DFT (PBEsol) run on Mg2ZnGa2 in Fdd2 finished: heat of formation = -0.10 eV atom⁻¹
phonons alone in PBEsol, at 300 K run on LiCu2P2 in I4/mmm finished: electron mean free path at room temperature = 17.7 nm
r2SCAN meta-GGA run on NaBiTi2O6 in P4mm finished: decomposition energy (negative if stable) = 14 meV atom⁻¹
DFT (PBEsol) run on Sr2In in I4/mmm finished: D_calc = 4.15 g/cm^3, D(E_F) = 0.83 per eV per atom
r2SCAN+D4 run on Hg2SbF7 in Cmcm finished: computed electronic band gap = 3.06 eV
r2SCAN meta-GGA run on YTa2O6 in Pmn2_1 finished: atomic volume = 12.9 Å³/atom
r2SCAN meta-GGA run on Rb2Pt3S4 in Fmmm finished: heat of formation = -0.86 eV atom⁻¹
r2SCAN+rVV10 run on Na2LiAgTe2 in Ibam finished: atomic volume = 27.1 Å³/atom
r2SCAN meta-GGA run on ScNiP in F-43m finished: atomic volume = 15.0 Å³/atom
Boltzmann equation in PET-OMAD, on a structure that the potential relaxed and DFT didn't run on CsKPdAs2 in Cmcm, temperature: 300 finished: average κ_L at room temperature (MLIP, BTE) = 0.66 W/(m K), largest principal value of the lattice thermal conductivity tensor at room temperature (machine learning interatomic potential, phonon BTE) = 0.76 W/(m K), κ_L along the lowest-κ direction at room temperature (MLIP, BTE) = 0.57 W/(m K), lattice thermal conductivity anisotropy ratio κ_max/κ_min at room temperature (BTE, machine-learned potential) = 1.32, MLIP-BTE average κ_lat at room temperature with no isotope scattering = 0.67 W/(m K), mean frequency-normalised phonon linewidth at room temperature from MLIP-based Boltzmann transport = 3.9 %
r2SCAN meta-GGA run on Al2O3 in Pna21 finished: ε_∞ = 3.03, wavenumber of the lowest optical phonon at the Γ point = 137 cm^-1, max. Gamma-point phonon frequency (incl. LO/TO splitting) = 952 cm^-1, average polar-mode frequency ⟨ω⟩ = 273 cm^-1 [experiment: Al2O3 (R-3c): electronic permittivity = 3.1 (single crystal, 300 K)]
r2SCAN meta-GGA run on Li5Pd4Zn2Ga7 in P-3m1 finished: atomic volume = 14.1 Å³/atom
HSE06 hybrid DFT run on Ca3SbN in Pm-3m finished: computed direct band gap = 1.10 eV, D_calc = 3.73 g/cm^3, decomposition energy (negative if stable) = -144 meV atom⁻¹
r2SCAN meta-GGA run on KBC7 in Amm2 finished: net spin moment = 0.00 μB/atom
r2SCAN, from the optical spectrum run on PtGe2 in Fm-3m finished: Drude plasma frequency = 6.23 eV
Boltzmann equation in PET-MAD, on a structure that the potential relaxed and DFT didn't run on RbNaNb2S4 in P-3m1, temperature: 300 finished: average κ_L at room temperature (MLIP, BTE) = 9.38 W/(m K), largest principal value of the lattice thermal conductivity tensor at room temperature (machine learning interatomic potential, phonon BTE) = 12.77 W/(m K), κ_L along the lowest-κ direction at room temperature (MLIP, BTE) = 2.60 W/(m K), lattice thermal conductivity anisotropy ratio κ_max/κ_min at room temperature (BTE, machine-learned potential) = 4.90, MLIP-BTE average κ_lat at room temperature with no isotope scattering = 9.49 W/(m K), mean frequency-normalised phonon linewidth at room temperature from MLIP-based Boltzmann transport = 0.9 %
r2SCAN, of the electrons alone, at long wavelengths run on NaSrBrCl2 in P6_3mc finished: index of refraction = 1.596, birefringence Δn = 0.001
r2SCAN meta-GGA run on Na5Sr4Ta7O24 in R3 finished: atomic volume = 12.7 Å³/atom
r2SCAN+rVV10 run on Cd3TeO6 in R-3 finished: highest hole effective mass in any crystal direction = 3.55 m₀, VB1–VB2 splitting at the VBM = 0.17 eV, minimum CB to CB+1 separation ΔE_min around the CBM = 3.23 eV, smallest separation ΔE_min to the next band for near-edge hole states = 0.00 eV, energy separation between the CBM and the opposite-spin conduction band edge = 0.00 eV, splitting between the spin-up and spin-down valence band maxima = 0.00 eV
r2SCAN meta-GGA run on NaLiI2 in Pmn2_1 finished: D_calc = 3.20 g/cm^3, decomposition energy (negative if stable) = 43 meV atom⁻¹, cohesion energy = 2.69 eV atom⁻¹
DFT (PBEsol) run on Pd2CuBe in Fm-3m finished: incompressibility = 191 GPa
r2SCAN meta-GGA run on Li2PtP2 in P2_1/c finished: net spin moment = 0.00 μB/atom
HSE06+D3 run on Zn(NH3)2I2 in Fmm2 finished: computed direct band gap = 4.19 eV, D_calc = 3.45 g/cm^3
r2SCAN meta-GGA run on NaDyPb2 in Fm-3m finished: atomic volume = 27.8 Å³/atom